Simulation summary

Task: estimate the r²SCAN result for strontium nitride chloride in R-3m, No. 166 (600 K).
Answer: wavenumber below which modes carry 50% of the heat in a polycrystal with 100 nm grains 81 cm^-1 and wavenumber below which modes carry 90% of the heat in a polycrystal with 100 nm grains 156 cm^-1

Task: estimate the r²SCAN result for CaTi(SO₄)₃ in R3c, No. 161 (remark: without LO-TO splitting).
Answer: top zone-centre optical mode 1354 cm^-1

Q: What does r²SCAN give for CsCl-type LaTl in Pm-3m (remark: without LO-TO splitting)?
A: The top zone-centre optical mode is 72 cm^-1.

Task: estimate the PBEsol+U result for LaVO3 in P21/c.
Answer: electronic contribution to the dielectric constant 7.00, vibrational part of the static dielectric constant 17.9, real part of the refractive index 2.65, birefringence 0.299, sub-gap reflectivity R 0.204 and electronic dipole polarizability 9.48 Å³ per formula unit

Task: estimate the r²SCAN result for LaP5 in P21/m (at 300 K).
Answer: wavenumber below which modes carry 50% of the heat in a polycrystal with 100 nm grains 67 cm^-1 and wavenumber below which modes carry 90% of the heat in a polycrystal with 100 nm grains 171 cm^-1

Task: estimate the r2SCAN + SOC result for electron transport in Mg₄P₆N₁₂Se in I-43m, No. 217.
Answer: thermopower at 600 K for a doping level of 1e+18 cm⁻³ -486 μV K⁻¹, thermopower at 600 K for a doping level of 1e+19 cm⁻³ -291 μV K⁻¹ and thermopower at 600 K for a doping level of 1e+20 cm⁻³ -119 μV K⁻¹

Q: What does r²SCAN give for Al₁₇O₂₁N₃ in P1, No. 1 (remark: signs depend on the cell's orientation)?
A: The electronic contribution to the Pockels coefficient r31 is -0.04 pm/V, the electronic contribution to the Pockels coefficient r53 is -0.04 pm/V, the electronic contribution to the Pockels coefficient r22 is -0.05 pm/V, the electronic contribution to the Pockels coefficient r62 is 0.03 pm/V, the electronic contribution to the Pockels coefficient r43 is 0.01 pm/V and the electronic contribution to the Pockels coefficient r11 is -0.01 pm/V.

Task: estimate the r²SCAN result for YAuOSe in P4/nmm.
Answer: calculated minimum vertical gap between the valence and conduction bands 0.78 eV and calculated band gap in the presence of spin-orbit coupling 0.69 eV

Q: What does r²SCAN give for Zr₃O₃N₂ in Cmcm, No. 63?
A: The electron-phonon contribution to the band gap temperature coefficient at room temperature (fixed lattice) is -0.31 meV/K, the constant-volume zero-point band-gap renormalisation is -374 meV and the constant-volume vibrational band-gap renormalisation at room temperature is -415 meV.

Task: estimate the r²SCAN result for SrCd₂P₂ in P-3m1, No. 164.
Answer: electron Fröhlich coupling constant 0.368, binding energy of the electron polaron 12 meV, polaronic electron mass 0.14 m₀, α_h 0.605, polaronic binding energy of a hole 20 meV and polaron-renormalized hole effective mass 0.42 m₀

Task: estimate the r²SCAN result for Na₃BN₂ in P2₁/c, No. 14.
Answer: phonon free energy at 50 K 71 meV atom⁻¹, phonon free energy at 100 K 70 meV atom⁻¹, phonon free energy at 200 K 59 meV atom⁻¹, phonon free energy at 298 K 40 meV atom⁻¹, phonon free energy at 600 K -54 meV atom⁻¹ and phonon free energy at 1000 K -232 meV atom⁻¹

Task: estimate the r²SCAN result for Ga₅P₃Te₂S in Pmm2, No. 25.
Answer: vibrational frequency with the highest IR intensity 342 cm^-1, I_IR of the strongest band 734 km/mol, total integrated IR intensity 3203 km/mol and highest polar longitudinal optical phonon frequency 392 cm^-1

Q: What does r²SCAN give for stillwellite-type PrGeBO5 in P31?
A: The vibrational frequency with the highest IR intensity is 724 cm^-1, the I_IR of the strongest band is 905 km/mol, the total integrated IR intensity is 6461 km/mol and the highest polar longitudinal optical phonon frequency is 1110 cm^-1.

Task: estimate the r2SCAN+rVV10 result for Ag₂Al₂Te₃S in C2, No. 5.
Answer: percent change in lattice parameter a per 1% change in volume 0.33, axial strain ε_b (%) at a volume strain of 1% 0.22 and percentage lattice strain Δc/c at 1% volume dilatation 0.39

Q: What does r²SCAN give for PrCo₂B₂ in I4/mmm, No. 139?
A: The ρ (I ∥ a) at room temperature is 21 μΩ cm and the resistivity parallel to c at room temperature is 15 μΩ cm.

Task: estimate the HSE06 + SOC result for BaSrZnP₂ in Cmc2₁, No. 36.
Answer: S (undoped, τ ∝ 1/DOS, 600 K) -592 μV K⁻¹ and S (undoped, τ ∝ 1/DOS, 900 K) -510 μV K⁻¹